Simulation summary

1. O vacancy with added S near the interface of SiO₂ on the polar faces of 4H-SiC, 0.7 Å into the amorphous SiO₂ from interface 2, the C face (0001̄) of 4H-SiC against SiO₂: TASK (remark: one site in one model; one charge is only metastable; the same calculation in HSE06 missed its lab check) +1/0 CTL referenced to the 4H-SiC VBM -0.18 eV, 0/-1 CTL referenced to the 4H-SiC VBM 3.95 eV, 0/-2 CTL referenced to the 4H-SiC VBM 3.69 eV, -1/-2 CTL referenced to the 4H-SiC VBM 3.43 eV
2. interstitial C near the interface of Al2O3 on 4H-SiC(0001), 4.0 Å into the amorphous Al2O3 from interface 2, the C face, (000-1), of 4H-SiC against Al2O3, bonded to 1 Al + 2 O at charge +2, bonded to 5 Al at charge -4: TASK (remark: one site in one model; includes a wider rearrangement of the stack; the defect moves or rebonds away from this site; its depth differs with its charge; the same calculation in HSE06 missed its lab check) -3/-4 CTL referenced to the 4H-SiC VBM 2.34 eV